Computed values

According to PET-OMAD-S+D3(BJ) (machine-learned potential), Ge3 Hf3 N8 (space group P-6) has a formation energy from the elements of -0.84 eV atom⁻¹.
According to LDA, Cu2ZnSnS4 (CZTS) (space group I-42m) (+1.6% [001] uniaxial strain, lateral dimensions fixed) has an energy relative to the unstrained structure of 1.830 meV per atom and a uniaxial tensile stress (negative in compression) of 1.843 GPa.
At the PBEsol level, Pb2NbSnO6 (space group P4mm) shows a ρ of 8.274 g cm⁻³, an average nearest-neighbor distance of 2.097 Å, a cell length a of 4.029 Å, a cell parameter along the c axis of 8.926 Å and an average distance from the Nb site to its 6 nearest neighbors of 2.031 Å.
According to GFN1-xTB (tight binding), ordered Zr0.25Ti0.75O2 (space group P2) (+1.6% [001] uniaxial strain) has a reciprocal of the direction-averaged inverse hole effective mass of 1.400 m_e, an energy relative to the unstrained structure of 1.496 meV per atom and a uniaxial tensile stress (negative in compression) of 3.026 GPa.